Computed values

PET-OMat-S (machine-learned potential) predicts that Ta₄Co₇Ni [C2/m] has a frequency of the lowest Γ-point optical mode (negative values denote imaginary frequencies) of -29.18 cm⁻¹.
GGA-PBEsol gives AlBNP [P3m1] (-3% biaxial strain in the (0001) plane, other dimensions held) a frequency of the lowest Γ-point optical mode (negative values denote imaginary frequencies) of 176.0 cm⁻¹, an average electronic part of the relative permittivity of 7.559 and a directionally averaged long-wavelength refractive index of 2.749.
r²SCAN predicts that calcium boride [Pm3̄m] (remark: doubtful: differences from other cells or methods may come from unequal k-meshes, smearings or other settings) has a frequency of the lowest Γ-point optical mode (negative values denote imaginary frequencies) of 134.2 cm⁻¹.
GGA-PBEsol predicts that Ca₃PCl₃ [Pm3̄m] (under +1.2% shear between [110] and [001]) has a frequency of the lowest Γ-point optical mode (negative values denote imaginary frequencies) of 66.64 cm⁻¹, an average electronic part of the relative permittivity of 4.634 and a directionally averaged long-wavelength refractive index of 2.153.
PET-MAD-S 1.6 (machine-learned potential) predicts that TaZrTi₂Si₈ [Amm2] has a frequency of the lowest Γ-point optical mode (negative values denote imaginary frequencies) of 132.8 cm⁻¹.
MACE-MPA-0 (machine-learned potential) gives HgSe₂ [Pa3̄] (lattice parameters set to HgS₂ values) a frequency of the lowest Γ-point optical mode (negative values denote imaginary frequencies) of -31.71 cm⁻¹.
MACE-MPA-0 (machine-learned potential) gives RuCoNiAl3 [P4mm] a frequency of the lowest Γ-point optical mode (negative values denote imaginary frequencies) of 123.4 cm⁻¹.
LDA predicts that dhcp aluminium (at 1.5 GPa) has a frequency of the lowest Γ-point optical mode (negative values denote imaginary frequencies) of 84.77 cm⁻¹.
LDA gives cadmium(II) sulfide [P6₃mc] (lattice parameters set to CdSe values) a frequency of the lowest Γ-point optical mode (negative values denote imaginary frequencies) of 50.67 cm⁻¹.
MACE-MPA-0 (machine-learned potential) predicts that Pt₃RuGe₂Si₂ [Pm] has a frequency of the lowest Γ-point optical mode (negative values denote imaginary frequencies) of 58.83 cm⁻¹.
MACE-MPA-0 (machine-learned potential) gives Pb3Zr2HfO9 [Pm] a frequency of the lowest Γ-point optical mode (negative values denote imaginary frequencies) of -64.90 cm⁻¹.
GGA-PBE gives TaNbN₂ [Imm2] a frequency of the lowest Γ-point optical mode (negative values denote imaginary frequencies) of 189.4 cm⁻¹.
Tersoff (force field) gives Ge₃Si [P4̄m2] (-0.75% strain applied along the [100] axis) a frequency of the lowest Γ-point optical mode (negative values denote imaginary frequencies) of 169.6 cm⁻¹.
PET-MAD-S 1.6 (machine-learned potential) gives Zr5Al2C3 [R-3m] a frequency of the lowest Γ-point optical mode (negative values denote imaginary frequencies) of 59.54 cm⁻¹.
LDA predicts that TiSnS4 [P-3m1] (+2.4% biaxial strain in the (0001) plane, other dimensions held) has a frequency of the lowest Γ-point optical mode (negative values denote imaginary frequencies) of -66.45 cm⁻¹.
GFN1-xTB (tight binding) predicts that InGaN₂ [P3m1] (+1.5% strain applied along the [11̄00] axis) has a frequency of the lowest Γ-point optical mode (negative values denote imaginary frequencies) of 78.59 cm⁻¹.
GGA-PBEsol predicts that LiCu3O8 [Amm2] has a frequency of the lowest Γ-point optical mode (negative values denote imaginary frequencies) of 59.98 cm⁻¹.
GGA-PBEsol predicts that scandium orthoaluminate [C2/m] ((001) biaxial strain, ε = +0.8%) has a frequency of the lowest Γ-point optical mode (negative values denote imaginary frequencies) of 109.5 cm⁻¹, an average electronic part of the relative permittivity of 3.811 and a directionally averaged long-wavelength refractive index of 1.952.
MACE-MPA-0 (machine-learned potential) predicts that FeNiB [Cm] has a frequency of the lowest Γ-point optical mode (negative values denote imaginary frequencies) of 107.6 cm⁻¹.
PET-OMAD-S+D3(BJ) (machine-learned potential) predicts that a sheet of Hf3S5Se (+0.75% biaxial strain in its plane) has a frequency of the lowest Γ-point optical mode (negative values denote imaginary frequencies) of 48.16 cm⁻¹.
PET-OMAD-S (machine-learned potential) predicts that ZrCo3B2 [P6/mmm] has a frequency of the lowest Γ-point optical mode (negative values denote imaginary frequencies) of 141.4 cm⁻¹.
LAK predicts that an atomically thin sheet of Mg₂PBr has a frequency of the lowest Γ-point optical mode (negative values denote imaginary frequencies) of 58.76 cm⁻¹.
PET-OMAD-S (machine-learned potential) gives 2H-copper(I) gallium oxide a frequency of the lowest Γ-point optical mode (negative values denote imaginary frequencies) of 47.11 cm⁻¹.
LDA gives Sc₂AlN₃ [I4̄m2] a frequency of the lowest Γ-point optical mode (negative values denote imaginary frequencies) of 174.3 cm⁻¹.
MACE-MPA-0 (machine-learned potential) predicts that MgZnW₂O₈ [P2] has a frequency of the lowest Γ-point optical mode (negative values denote imaginary frequencies) of 98.65 cm⁻¹.
LDA gives an atomically thin sheet of zirconium nitride bromide (in-plane strain: +2%, biaxial) a frequency of the lowest Γ-point optical mode (negative values denote imaginary frequencies) of 44.54 cm⁻¹.
RPBE gives anhydrous calcium sulfate [F4̄3m] (-2% strain applied along the [111] axis) a frequency of the lowest Γ-point optical mode (negative values denote imaginary frequencies) of -47.45 cm⁻¹, an average electronic part of the relative permittivity of 1.828, a directionally averaged long-wavelength refractive index of 1.352 and a birefringence n_∥ − n_⊥ relative to the optic axis of -0.003. Measurements on unstrained CaSO4 (anhydrite, Cmcm) find an electronic permittivity of 2.5 (polycrystal, optical frequencies) and a size of the birefringence of 0.044 (at 589 nm). Measurements on unstrained CaSO4 (phase not stated) find a refractive index of 1.57 (single crystal, visible light, dry salt).
PET-OMat-S (machine-learned potential) predicts that Ga2PSb [R-3m] (on the lattice of In2PSb) has a frequency of the lowest Γ-point optical mode (negative values denote imaginary frequencies) of -41.72 cm⁻¹.
GGA-PBE predicts that Zn₂SSe [P4̄m2] has a frequency of the lowest Γ-point optical mode (negative values denote imaginary frequencies) of 79.27 cm⁻¹, an average electronic part of the relative permittivity of 6.636 and a directionally averaged long-wavelength refractive index of 2.576.
MACE-MPA-0 (machine-learned potential) predicts that WCo2Al [Fm-3m] has a frequency of the lowest Γ-point optical mode (negative values denote imaginary frequencies) of 137.5 cm⁻¹.
GGA-PBEsol predicts that ScInN2 [P4/mmm] (-1% uniaxial strain along [110]) has a frequency of the lowest Γ-point optical mode (negative values denote imaginary frequencies) of 147.1 cm⁻¹.
PET-OMat-S (machine-learned potential) predicts that AuGaPAs [Pmm2] has a frequency of the lowest Γ-point optical mode (negative values denote imaginary frequencies) of 60.08 cm⁻¹.